Simulation summary

HgGeSe in #31 by r2SCAN+rVV10 → effective mass of holes in the b direction 0.36 m_e, effective mass of holes in the c direction 0.52 m_e, hole effective mass along the a axis 1.0 m_e